We ran LAK on r²SCAN geometries on an O atom (neighbours Ga at 1.86 Å (which has 5 O), In at 2.14 Å (5 O); H at 0.994 Å; 0.99 Å from the defect) at interstitial H (charge 0; as a hydroxyl; nearest metals Ga at 2.1 Å, Ga at 2.4 Å, In at 2.7 Å, Ga at 2.7 Å and Ga at 3.3 Å) in amorphous In-Ga oxide (In:Ga = 1:5) (remark: not checked against measurements; a learned potential made the glass; this form is never the stable one in HSE06) and found that its one-third of the trace of the ¹⁷O hyperfine tensor is -84.0 MHz, its smallest-magnitude ¹⁷O A-tensor principal component is -70.0 MHz, its ¹⁷O hyperfine coupling Ayy (intermediate-magnitude principal value) is -70.0 MHz and its largest-magnitude principal value of the ¹⁷O hyperfine tensor is -110 MHz. We ran HSE06 on r²SCAN geometries on an O atom (neighbours Ga at 1.80 Å (which has 3 O), Zn at 2.10 Å (4 O), In at 2.32 Å (6 O), In at 2.34 Å (6 O); 2.58 Å from the defect) at an O vacancy (charge +1; the missing O was bonded to 1 In, 1 Ga and 2 Zn; nearest metals Ga at 1.7 Å, Zn at 1.8 Å, Zn at 2.0 Å, In at 2.6 Å and Zn at 3.3 Å) in non-crystalline In–Ga–Zn oxide with [In]:[Ga]:[Zn] = 5:1:6 (remark: not checked against measurements; a learned potential made the glass; this form is never the stable one in HSE06) and found that its one-third of the trace of the ¹⁷O hyperfine tensor is -27.3 MHz, its smallest-magnitude ¹⁷O A-tensor principal component is -17.0 MHz, its ¹⁷O hyperfine coupling Ayy (intermediate-magnitude principal value) is -17.1 MHz and its largest-magnitude principal value of the ¹⁷O hyperfine tensor is -47.9 MHz. We ran LAK on r²SCAN geometries on an O atom (neighbours Ga at 1.82 Å (which has 3 O), In at 2.07 Å (5 O), Zn at 2.11 Å (4 O); 4.0 Å from the defect) at an O vacancy holding one H (charge 0; as H on metal; the missing O was bonded to 2 Ga and 2 Zn; nearest metals Zn at 1.4 Å, Ga at 1.9 Å, Ga at 2.3 Å, Zn at 2.6 Å and Zn at 3.0 Å) in amorphous In-Ga-Zn oxide (In:Ga:Zn = 1:1:4) (remark: not checked against measurements; a learned potential made the glass; this form is never the stable one in HSE06) and found that its one-third of the trace of the ¹⁷O hyperfine tensor is -47.2 MHz, its smallest-magnitude ¹⁷O A-tensor principal component is -25.3 MHz, its ¹⁷O hyperfine coupling Ayy (intermediate-magnitude principal value) is -25.6 MHz and its largest-magnitude principal value of the ¹⁷O hyperfine tensor is -90.7 MHz. We ran DFT-r2SCAN on an O atom (neighbours Ga at 1.87 Å (which has 3 O), Zn at 1.90 Å (3 O), In at 2.11 Å (5 O); 2.89 Å from the defect) at an O vacancy (charge +1; the missing O was bonded to 2 In, 1 Ga and 1 Zn; nearest metals Ga at 1.9 Å, In at 2.1 Å, Zn at 2.5 Å, In at 2.7 Å and Ga at 3.0 Å) in non-crystalline In–Ga–Zn oxide with [In]:[Ga]:[Zn] = 1:1:2 (remark: not checked against measurements; a learned potential made the glass; this form is never the stable one in HSE06) and found that its one-third of the trace of the ¹⁷O hyperfine tensor is -51.4 MHz, its smallest-magnitude ¹⁷O A-tensor principal component is -43.5 MHz, its ¹⁷O hyperfine coupling Ayy (intermediate-magnitude principal value) is -43.7 MHz and its largest-magnitude principal value of the ¹⁷O hyperfine tensor is -67.1 MHz. We ran HSE06 on r²SCAN geometries on an O atom (neighbours Ga at 1.84 Å (which has 4 O), Ga at 1.89 Å (4 O), In at 2.31 Å (4 O); 3.07 Å from the defect) at an O vacancy (charge +1; the missing O was bonded to 2 In, 1 Ga and 1 Zn; nearest metals Ga at 1.9 Å, Zn at 2.4 Å, In at 2.7 Å, In at 2.8 Å and Zn at 3.4 Å) in low-density non-crystalline InGaZnO4 (mass density 4.75 g/cm³) (remark: not checked against measurements; a learned potential made the glass; this form is never the stable one in HSE06) and found that its one-third of the trace of the ¹⁷O hyperfine tensor is -64.0 MHz, its smallest-magnitude ¹⁷O A-tensor principal component is -48.6 MHz, its ¹⁷O hyperfine coupling Ayy (intermediate-magnitude principal value) is -48.9 MHz and its largest-magnitude principal value of the ¹⁷O hyperfine tensor is -94.5 MHz. We ran LAK on r²SCAN geometries on an O atom (neighbours In at 2.11 Å (which has 5 O), In at 2.14 Å (6 O), In at 2.15 Å (4 O), In at 2.17 Å (5 O); 2.64 Å from the defect) at an O vacancy (charge +1; the missing O was bonded to 4 In; nearest metals In at 2.0 Å, In at 2.4 Å, In at 2.6 Å, In at 2.6 Å and Zn at 3.3 Å) in non-crystalline In–Ga–Zn oxide with [In]:[Ga]:[Zn] = 5:1:3 (remark: not checked against measurements; a learned potential made the glass; it may ionize in a larger cell) and found that its one-third of the trace of the ¹⁷O hyperfine tensor is -85.0 MHz, its smallest-magnitude ¹⁷O A-tensor principal component is -75.0 MHz, its ¹⁷O hyperfine coupling Ayy (intermediate-magnitude principal value) is -75.0 MHz and its largest-magnitude principal value of the ¹⁷O hyperfine tensor is -104 MHz. We ran HSE06 on r²SCAN geometries on an O atom (neighbours Ga at 1.80 Å (which has 4 O), Zn at 1.90 Å (4 O), Ga at 1.98 Å (5 O); 2.53 Å from the defect) at an O vacancy (charge +1; the missing O was bonded to 3 Ga; nearest metals Ga at 1.5 Å, Ga at 2.0 Å, Ga at 2.9 Å, Zn at 3.4 Å and Ga at 3.5 Å) in amorphous Ga-Zn-O with Ga:Zn = 2:1 (remark: not checked against measurements; a learned potential made the glass; this form is never the stable one in HSE06) and found that its one-third of the trace of the ¹⁷O hyperfine tensor is -25.3 MHz, its smallest-magnitude ¹⁷O A-tensor principal component is -17.8 MHz, its ¹⁷O hyperfine coupling Ayy (intermediate-magnitude principal value) is -18.0 MHz and its largest-magnitude principal value of the ¹⁷O hyperfine tensor is -40.0 MHz. We ran DFT-r2SCAN on an O atom (neighbours Ga at 1.86 Å (which has 4 O), Zn at 1.95 Å (3 O), Zn at 2.00 Å (4 O), Zn at 2.02 Å (4 O); 3.37 Å from the defect) at an O vacancy (charge +1; the missing O was bonded to 4 Zn; nearest metals Zn at 1.8 Å, Zn at 1.9 Å, Zn at 2.4 Å, Zn at 3.0 Å and Zn at 3.1 Å) in amorphous Ga-Zn oxide (Ga:Zn = 1:5) (remark: not checked against measurements; a learned potential made the glass; this form is never the stable one in HSE06) and found that its one-third of the trace of the ¹⁷O hyperfine tensor is -33.3 MHz, its smallest-magnitude ¹⁷O A-tensor principal component is -26.0 MHz, its ¹⁷O hyperfine coupling Ayy (intermediate-magnitude principal value) is -26.0 MHz and its largest-magnitude principal value of the ¹⁷O hyperfine tensor is -47.8 MHz. When an O atom (neighbours Ga at 1.90 Å (which has 3 O), Ga at 1.96 Å (5 O), In at 2.13 Å (5 O); 2.66 Å from the defect) at an O vacancy holding two H (charge +1; as H2; the missing O was bonded to 1 In, 2 Ga and 1 Zn; nearest metals Ga at 2.1 Å, Ga at 2.3 Å, In at 2.4 Å, Zn at 2.8 Å and Ga at 3.4 Å) in non-crystalline In–Ga–Zn oxide with [In]:[Ga]:[Zn] = 2:3:1 is calculated with DFT-r2SCAN (remark: not checked against measurements; a learned potential made the glass; this form is never the stable one in HSE06), the one-third of the trace of the ¹⁷O hyperfine tensor is -52.9 MHz, the smallest-magnitude ¹⁷O A-tensor principal component is -43.1 MHz, the ¹⁷O hyperfine coupling Ayy (intermediate-magnitude principal value) is -43.4 MHz and the largest-magnitude principal value of the ¹⁷O hyperfine tensor is -72.3 MHz. We ran DFT-r2SCAN on an O atom (neighbours Ga at 1.84 Å (which has 3 O), Ga at 1.87 Å (4 O), Ga at 1.94 Å (5 O); 2.93 Å from the defect) at an O vacancy holding one H (charge 0; as H on metal; the missing O was bonded to 2 Ga and 1 Zn; nearest metals Ga at 1.7 Å, Ga at 1.8 Å, Zn at 2.4 Å, Ga at 2.9 Å and Ga at 3.1 Å) in amorphous Ga-Zn-O with Ga:Zn = 5:1 (remark: not checked against measurements; a learned potential made the glass; this form is never the stable one in HSE06) and found that its one-third of the trace of the ¹⁷O hyperfine tensor is -39.6 MHz, its smallest-magnitude ¹⁷O A-tensor principal component is -27.8 MHz, its ¹⁷O hyperfine coupling Ayy (intermediate-magnitude principal value) is -28.0 MHz and its largest-magnitude principal value of the ¹⁷O hyperfine tensor is -62.8 MHz. We ran DFT-r2SCAN on an O atom (neighbours Zn at 1.97 Å (which has 4 O), In at 2.17 Å (6 O), In at 2.18 Å (6 O), In at 2.25 Å (6 O); 2.49 Å from the defect) with the most spin in its sphere at interstitial H (charge 0; as H on metal; nearest metals Zn at 1.7 Å, In at 1.9 Å, In at 3.4 Å, In at 3.5 Å and Zn at 3.6 Å) in non-crystalline In–Ga–Zn oxide with [In]:[Ga]:[Zn] = 3:1:1 (remark: a learned potential made the glass; the structure isn't a minimum in HSE06; this form is never the stable one in HSE06) and found that its one-third of the trace of the ¹⁷O hyperfine tensor is -38.0 MHz, its smallest-magnitude ¹⁷O A-tensor principal component is 0.0 MHz, its ¹⁷O hyperfine coupling Ayy (intermediate-magnitude principal value) is -1.0 MHz and its largest-magnitude principal value of the ¹⁷O hyperfine tensor is -113 MHz. When an O atom (neighbours Zn at 1.93 Å (which has 5 O), In at 2.03 Å (4 O), In at 2.08 Å (5 O); 3.21 Å from the defect) at an O vacancy (charge +1; the missing O was bonded to 1 In and 2 Zn; nearest metals Zn at 1.5 Å, In at 2.0 Å, Zn at 2.6 Å, Zn at 3.3 Å and Zn at 3.4 Å) in amorphous In-Ga-Zn oxide (In:Ga:Zn = 2:1:3) is calculated with HSE06 on r²SCAN geometries (remark: not checked against measurements; a learned potential made the glass; it may ionize in a larger cell; this form is never the stable one in HSE06), the one-third of the trace of the ¹⁷O hyperfine tensor is -53.5 MHz, the smallest-magnitude ¹⁷O A-tensor principal component is -40.4 MHz, the ¹⁷O hyperfine coupling Ayy (intermediate-magnitude principal value) is -41.0 MHz and the largest-magnitude principal value of the ¹⁷O hyperfine tensor is -79.0 MHz. We ran LAK on r²SCAN geometries on an O atom (neighbours Ga at 1.86 Å (which has 4 O), Ga at 1.91 Å (3 O), Ga at 1.92 Å (4 O); 3.04 Å from the defect) at an O vacancy (charge +1; the missing O was bonded to 1 Ga and 3 Zn; nearest metals Ga at 1.8 Å, Zn at 2.1 Å, Zn at 2.7 Å, Ga at 2.8 Å and Zn at 3.1 Å) in amorphous Ga-Zn-O with Ga:Zn = 1:1 (remark: not checked against measurements; a learned potential made the glass; this form is never the stable one in HSE06) and found that its one-third of the trace of the ¹⁷O hyperfine tensor is -68.6 MHz, its smallest-magnitude ¹⁷O A-tensor principal component is -60.9 MHz, its ¹⁷O hyperfine coupling Ayy (intermediate-magnitude principal value) is -61.0 MHz and its largest-magnitude principal value of the ¹⁷O hyperfine tensor is -84.0 MHz. We ran DFT-r2SCAN on an O atom (neighbours Zn at 1.97 Å (which has 3 O), Zn at 1.99 Å (4 O), Zn at 2.00 Å (4 O), In at 2.34 Å (5 O); 2.97 Å from the defect) at an O vacancy (charge +1; the missing O was bonded to 1 In and 2 Zn; nearest metals Zn at 1.7 Å, Zn at 1.9 Å, In at 2.1 Å, Zn at 3.4 Å and Zn at 3.5 Å) in amorphous In-Zn oxide (In:Zn = 1:1) (remark: not checked against measurements; a learned potential made the glass; this form is never the stable one in HSE06) and found that its one-third of the trace of the ¹⁷O hyperfine tensor is -14.1 MHz, its smallest-magnitude ¹⁷O A-tensor principal component is -5.8 MHz, its ¹⁷O hyperfine coupling Ayy (intermediate-magnitude principal value) is -5.9 MHz and its largest-magnitude principal value of the ¹⁷O hyperfine tensor is -30.7 MHz. When an O atom (neighbours Ga at 1.86 Å (which has 4 O), Ga at 1.86 Å (3 O), Ga at 1.95 Å (5 O); 2.84 Å from the defect) at an O vacancy (charge +1; the missing O was bonded to 3 Ga; nearest metals Ga at 1.9 Å, Ga at 2.0 Å, Ga at 2.5 Å, In at 3.2 Å and Ga at 3.3 Å) in amorphous In-Ga-O with In:Ga = 1:2 is calculated with HSE06 on r²SCAN geometries (remark: not checked against measurements; a learned potential made the glass; it may ionize in a larger cell; this form is never the stable one in HSE06), the one-third of the trace of the ¹⁷O hyperfine tensor is -64.6 MHz, the smallest-magnitude ¹⁷O A-tensor principal component is -57.0 MHz, the ¹⁷O hyperfine coupling Ayy (intermediate-magnitude principal value) is -57.2 MHz and the largest-magnitude principal value of the ¹⁷O hyperfine tensor is -79.6 MHz. We ran DFT-r2SCAN on an O atom (neighbours Zn at 2.09 Å (which has 4 O), Ga at 2.12 Å (4 O), In at 2.16 Å (5 O), Zn at 2.32 Å (5 O); 2.39 Å from the defect) at an O vacancy (charge +1; the missing O was bonded to 2 Ga and 1 Zn; nearest metals Ga at 1.5 Å, Ga at 1.6 Å, Zn at 3.0 Å, Zn at 3.1 Å and Zn at 3.5 Å) in amorphous In-Ga-Zn oxide (In:Ga:Zn = 1:3:6) (remark: not checked against measurements; a learned potential made the glass; this form is never the stable one in HSE06) and found that its one-third of the trace of the ¹⁷O hyperfine tensor is -101 MHz, its smallest-magnitude ¹⁷O A-tensor principal component is -85.0 MHz, its ¹⁷O hyperfine coupling Ayy (intermediate-magnitude principal value) is -86.0 MHz and its largest-magnitude principal value of the ¹⁷O hyperfine tensor is -132 MHz. We ran LAK on r²SCAN geometries on an O atom (neighbours Ga at 1.79 Å (which has 4 O), Ga at 1.86 Å (3 O), Ga at 1.89 Å (4 O); 2.98 Å from the defect) at an O vacancy (charge +1; the missing O was bonded to 3 Ga; nearest metals Ga at 1.8 Å, Ga at 2.1 Å, Ga at 3.0 Å, Ga at 3.2 Å and Ga at 3.3 Å) in a-Ga2O3 (remark: not checked against measurements; a learned potential made the glass; this form is never the stable one in HSE06) and found that its one-third of the trace of the ¹⁷O hyperfine tensor is -44.3 MHz, its smallest-magnitude ¹⁷O A-tensor principal component is -36.2 MHz, its ¹⁷O hyperfine coupling Ayy (intermediate-magnitude principal value) is -36.6 MHz and its largest-magnitude principal value of the ¹⁷O hyperfine tensor is -59.9 MHz. We ran HSE06 on r²SCAN geometries on an O atom (neighbours Ga at 1.80 Å (which has 3 O), Ga at 1.88 Å (5 O), Zn at 2.05 Å (4 O); 1.83 Å from the defect) at an O vacancy (charge +1; the missing O was bonded to 1 In, 1 Ga and 1 Zn; nearest metals Zn at 2.1 Å, In at 2.4 Å, Ga at 2.4 Å, Ga at 2.6 Å and Zn at 3.2 Å) in non-crystalline In–Ga–Zn oxide with [In]:[Ga]:[Zn] = 3:2:1 (remark: not checked against measurements; a learned potential made the glass; this form is never the stable one in HSE06) and found that its one-third of the trace of the ¹⁷O hyperfine tensor is -37.6 MHz, its smallest-magnitude ¹⁷O A-tensor principal component is -24.9 MHz, its ¹⁷O hyperfine coupling Ayy (intermediate-magnitude principal value) is -25.6 MHz and its largest-magnitude principal value of the ¹⁷O hyperfine tensor is -62.3 MHz. When an O atom (neighbours In at 2.14 Å (which has 5 O), In at 2.14 Å (5 O), In at 2.22 Å (5 O); 2.38 Å from the defect) at an O vacancy (charge +1; the missing O was bonded to 4 In; nearest metals In at 1.9 Å, In at 2.2 Å, In at 2.2 Å, In at 2.7 Å and In at 4.0 Å) in a-In2O3 is calculated with DFT-r2SCAN (remark: not checked against measurements; a learned potential made the glass; it may ionize in a larger cell; this form is never the stable one in HSE06), the one-third of the trace of the ¹⁷O hyperfine tensor is -27.8 MHz, the smallest-magnitude ¹⁷O A-tensor principal component is -19.7 MHz, the ¹⁷O hyperfine coupling Ayy (intermediate-magnitude principal value) is -20.0 MHz and the largest-magnitude principal value of the ¹⁷O hyperfine tensor is -43.6 MHz. When an O atom (neighbours Ga at 2.06 Å (which has 4 O), In at 2.12 Å (6 O), In at 2.27 Å (5 O), In at 2.29 Å (7 O); 3.04 Å from the defect) at an O vacancy (charge +1; the missing O was bonded to 1 In and 2 Ga; nearest metals Ga at 1.7 Å, Ga at 1.8 Å, In at 2.5 Å, In at 3.5 Å and In at 3.8 Å) in amorphous In-Ga-O with In:Ga = 1:1 is calculated with HSE06 on r²SCAN geometries (remark: not checked against measurements; a learned potential made the glass; this form is never the stable one in HSE06), the one-third of the trace of the ¹⁷O hyperfine tensor is -44.0 MHz, the smallest-magnitude ¹⁷O A-tensor principal component is -34.0 MHz, the ¹⁷O hyperfine coupling Ayy (intermediate-magnitude principal value) is -34.1 MHz and the largest-magnitude principal value of the ¹⁷O hyperfine tensor is -64.0 MHz. When an O atom (neighbours Zn at 1.94 Å (which has 4 O), Zn at 2.00 Å (4 O), Zn at 2.16 Å (5 O), In at 2.18 Å (6 O); H at 2.21 Å; 2.21 Å from the defect) with the most spin in its sphere at interstitial H (charge 0; as H on metal; nearest metals Zn at 1.7 Å, In at 2.7 Å, In at 2.7 Å, In at 2.8 Å and In at 3.0 Å) in non-crystalline In–Ga–Zn oxide with [In]:[Ga]:[Zn] = 4:1:1 is calculated with HSE06 on r²SCAN geometries (remark: a learned potential made the glass; this form is never the stable one in HSE06), the one-third of the trace of the ¹⁷O hyperfine tensor is -43.0 MHz, the smallest-magnitude ¹⁷O A-tensor principal component is 3.0 MHz, the ¹⁷O hyperfine coupling Ayy (intermediate-magnitude principal value) is 3.0 MHz and the largest-magnitude principal value of the ¹⁷O hyperfine tensor is -136 MHz. When an O atom (neighbours Zn at 1.83 Å (which has 3 O), Zn at 1.87 Å (4 O), Zn at 1.90 Å (3 O); 3.05 Å from the defect) at an O vacancy (charge +1; the missing O was bonded to 1 Ga and 3 Zn; nearest metals Zn at 1.6 Å, Zn at 1.9 Å, Zn at 2.2 Å, Ga at 3.2 Å and Zn at 3.2 Å) in amorphous Ga-Zn oxide (Ga:Zn = 1:2) is calculated with HSE06 on r²SCAN geometries (remark: not checked against measurements; a learned potential made the glass; this form is never the stable one in HSE06), the one-third of the trace of the ¹⁷O hyperfine tensor is -69.4 MHz, the smallest-magnitude ¹⁷O A-tensor principal component is -58.5 MHz, the ¹⁷O hyperfine coupling Ayy (intermediate-magnitude principal value) is -59.1 MHz and the largest-magnitude principal value of the ¹⁷O hyperfine tensor is -90.6 MHz. We ran DFT-r2SCAN on an O atom (neighbours Zn at 1.93 Å (which has 3 O), In at 2.04 Å (5 O), In at 2.09 Å (5 O); 3.02 Å from the defect) at an O vacancy (charge +1; the missing O was bonded to 1 In and 3 Zn; nearest metals Zn at 1.5 Å, Zn at 2.1 Å, In at 2.5 Å, Zn at 3.5 Å and Ga at 3.6 Å) in amorphous In-Ga-Zn oxide (In:Ga:Zn = 2:1:2) (remark: not checked against measurements; a learned potential made the glass; it may ionize in a larger cell; this form is never the stable one in HSE06) and found that its one-third of the trace of the ¹⁷O hyperfine tensor is -29.3 MHz, its smallest-magnitude ¹⁷O A-tensor principal component is -22.1 MHz, its ¹⁷O hyperfine coupling Ayy (intermediate-magnitude principal value) is -22.6 MHz and its largest-magnitude principal value of the ¹⁷O hyperfine tensor is -43.2 MHz. We ran DFT-r2SCAN on an O atom (neighbours Zn at 1.90 Å (which has 3 O), Zn at 2.01 Å (4 O), In at 2.11 Å (4 O), In at 2.33 Å (6 O); 2.67 Å from the defect) at an O vacancy (charge +1; the missing O was bonded to 2 In and 2 Zn; nearest metals In at 2.1 Å, Zn at 2.2 Å, In at 2.3 Å, Zn at 2.5 Å and Zn at 3.5 Å) in non-crystalline In–Ga–Zn oxide with [In]:[Ga]:[Zn] = 2:1:1 (remark: not checked against measurements; a learned potential made the glass; it may ionize in a larger cell; this form is never the stable one in HSE06) and found that its one-third of the trace of the ¹⁷O hyperfine tensor is -77.0 MHz, its smallest-magnitude ¹⁷O A-tensor principal component is -67.0 MHz, its ¹⁷O hyperfine coupling Ayy (intermediate-magnitude principal value) is -67.0 MHz and its largest-magnitude principal value of the ¹⁷O hyperfine tensor is -96.0 MHz. When an O atom (neighbours Ga at 1.85 Å (which has 4 O), Ga at 1.86 Å (3 O), Zn at 2.02 Å (4 O); 3.07 Å from the defect) at an O vacancy (charge +1; the missing O was bonded to 3 Ga; nearest metals Ga at 1.7 Å, Ga at 2.7 Å, Ga at 3.2 Å, Zn at 3.3 Å and Zn at 3.4 Å) in amorphous In-Ga-Zn oxide (In:Ga:Zn = 1:2:1) is calculated with HSE06 on r²SCAN geometries (remark: not checked against measurements; a learned potential made the glass; this form is never the stable one in HSE06), the one-third of the trace of the ¹⁷O hyperfine tensor is -68.2 MHz, the smallest-magnitude ¹⁷O A-tensor principal component is -55.3 MHz, the ¹⁷O hyperfine coupling Ayy (intermediate-magnitude principal value) is -55.5 MHz and the largest-magnitude principal value of the ¹⁷O hyperfine tensor is -93.7 MHz. We ran LAK on r²SCAN geometries on an O atom (neighbours Ga at 1.82 Å (which has 3 O), Ga at 1.93 Å (4 O), Zn at 2.11 Å (4 O); 1.92 Å from the defect) at an O vacancy (charge +1; the missing O was bonded to 3 Ga; nearest metals Ga at 1.7 Å, Ga at 1.8 Å, Ga at 1.9 Å, Zn at 3.5 Å and Zn at 3.5 Å) in amorphous In-Ga-Zn oxide (In:Ga:Zn = 1:3:2) (remark: not checked against measurements; a learned potential made the glass; this form is never the stable one in HSE06) and found that its one-third of the trace of the ¹⁷O hyperfine tensor is -61.2 MHz, its smallest-magnitude ¹⁷O A-tensor principal component is -45.1 MHz, its ¹⁷O hyperfine coupling Ayy (intermediate-magnitude principal value) is -46.1 MHz and its largest-magnitude principal value of the ¹⁷O hyperfine tensor is -92.5 MHz. We ran DFT-r2SCAN on an O atom (neighbours Zn at 2.04 Å (which has 4 O), In at 2.13 Å (4 O), In at 2.22 Å (6 O), In at 2.31 Å (6 O); 2.98 Å from the defect) at an O vacancy (charge +1; the missing O was bonded to 4 In; nearest metals In at 1.9 Å, In at 2.1 Å, In at 2.5 Å, Zn at 2.9 Å and In at 2.9 Å) in amorphous In-Zn-O with In:Zn = 1:2 (remark: not checked against measurements; a learned potential made the glass; it may ionize in a larger cell; this form is never the stable one in HSE06) and found that its one-third of the trace of the ¹⁷O hyperfine tensor is -61.2 MHz, its smallest-magnitude ¹⁷O A-tensor principal component is -48.2 MHz, its ¹⁷O hyperfine coupling Ayy (intermediate-magnitude principal value) is -48.7 MHz and its largest-magnitude principal value of the ¹⁷O hyperfine tensor is -86.6 MHz. We ran LAK on r²SCAN geometries on an O atom (neighbours Ga at 1.84 Å (which has 4 O), Zn at 2.04 Å (5 O), In at 2.15 Å (6 O), In at 2.39 Å (5 O); 2.96 Å from the defect) at an O vacancy (charge +1; the missing O was bonded to 3 In; nearest metals In at 2.0 Å, In at 2.0 Å, In at 2.2 Å, Ga at 3.5 Å and Zn at 3.7 Å) in non-crystalline In–Ga–Zn oxide with [In]:[Ga]:[Zn] = 3:1:2 (remark: not checked against measurements; a learned potential made the glass; this form is never the stable one in HSE06) and found that its one-third of the trace of the ¹⁷O hyperfine tensor is -41.2 MHz, its smallest-magnitude ¹⁷O A-tensor principal component is -33.2 MHz, its ¹⁷O hyperfine coupling Ayy (intermediate-magnitude principal value) is -33.3 MHz and its largest-magnitude principal value of the ¹⁷O hyperfine tensor is -57.2 MHz. We ran LAK on r²SCAN geometries on an O atom (neighbours Ga at 1.83 Å (which has 4 O), Zn at 2.04 Å (4 O), In at 2.20 Å (6 O); 3.07 Å from the defect) at an O vacancy (charge +1; the missing O was bonded to 1 Ga and 2 Zn; nearest metals Ga at 1.8 Å, Zn at 2.0 Å, Zn at 2.3 Å, Ga at 3.2 Å and Ga at 3.5 Å) in non-crystalline In–Ga–Zn oxide with [In]:[Ga]:[Zn] = 1:4:1 (remark: not checked against measurements; a learned potential made the glass; this form is never the stable one in HSE06) and found that its one-third of the trace of the ¹⁷O hyperfine tensor is -28.4 MHz, its smallest-magnitude ¹⁷O A-tensor principal component is -22.1 MHz, its ¹⁷O hyperfine coupling Ayy (intermediate-magnitude principal value) is -22.2 MHz and its largest-magnitude principal value of the ¹⁷O hyperfine tensor is -41.0 MHz. We ran LAK on r²SCAN geometries on an O atom (neighbours In at 2.04 Å (which has 4 O), In at 2.12 Å (5 O), In at 2.22 Å (6 O); 2.57 Å from the defect) at an O vacancy (charge +1; the missing O was bonded to 3 In and 1 Ga; nearest metals Ga at 1.9 Å, In at 2.1 Å, In at 2.4 Å, In at 2.5 Å and In at 3.7 Å) in amorphous In-Ga-O with In:Ga = 3:1 (remark: not checked against measurements; a learned potential made the glass; this form is never the stable one in HSE06) and found that its one-third of the trace of the ¹⁷O hyperfine tensor is -54.0 MHz, its smallest-magnitude ¹⁷O A-tensor principal component is -42.0 MHz, its ¹⁷O hyperfine coupling Ayy (intermediate-magnitude principal value) is -42.4 MHz and its largest-magnitude principal value of the ¹⁷O hyperfine tensor is -77.5 MHz.